regular hafnium–oxygen bond near the interface of HfO2 on germanium(001), 1.8 Å into the amorphous HfO2 from interface 1, the upper (001) face of Ge against HfO2, total charge 0, reaction: Hf-O + H2 → Hf-H + H-O
functional: DFT-HSE06
remark: one path at one site in one model; an end point may not be fully relaxed; not checked against measurements
reaction energy: 0.98 eV

ferroelectric orthorhombic hafnium oxide, W_{Hf}, net spin 2 μB at charge -2 and 1 μB at charge -3
functional: HISS
remark: one charge is never the lowest (negative U); such values missed their lab check
Franck–Condon relaxation energy in charge state -2 after a vertical transition from charge state -3: 1.41 eV
dimensionless Huang–Rhys coupling constant S for the defect relaxing in charge state -2 from its charge -3 geometry: 64
effective vibrational energy ħΩ of the charge -2 state along the -2/-3 configuration coordinate: 19 meV
Franck–Condon relaxation energy in charge state -3 after a vertical transition from charge state -2: 1.47 eV
dimensionless Huang–Rhys coupling constant S for the defect relaxing in charge state -3 from its charge -2 geometry: 71
effective vibrational energy ħΩ of the charge -3 state along the -2/-3 configuration coordinate: 17 meV